TiMo, thin film exposing the (010) face, roughly 12 Å in thickness, a {110} face of the cubic parent, outermost titanium substituted with aluminum
functional: optB88-vdW
electron work function: 4.36 eV

monoclinic GaAlO₃ (100) surface [C2/m], 11.7 Å slab
functional: rSCAN
conduction band minimum below the vacuum level: 3.37 eV

Na2Te [Fm-3m], neutral Te interstitial, 24-atom cell, Te-rich
functional: MACE-MPA-0 (machine-learned potential)
E_form: 1.32 eV

Pt₂S₂SeTe [Pm]
functional: rVV10
electronic density of states near the Fermi level (within about 0.4 eV): 0.242 states/eV per atom

zirconium diphosphide [Pnma]
functional: TPSS
electronic density of states near the Fermi level (within about 0.4 eV): 0.166 states/eV per atom

hafnium diselenide, 2D form, biaxially strained in-plane by -0.8%
functional: r2SCAN+rVV10
E_vac − E_VBM: 5.69 eV

PtPdTe₂S₂ [Pm], Cl on the S site (Cl(S)) (next to 2 Pd and 1 Pt), 1 of 8 replaced
functional: r2SCAN+D3(BJ)
electronic density of states near the Fermi level (within about 0.4 eV): 0.349 states/eV per atom

BiSbSe₂Te [R3m], 2D form, 1L
functional: r2SCAN+rVV10
conduction band minimum below the vacuum level: 4.66 eV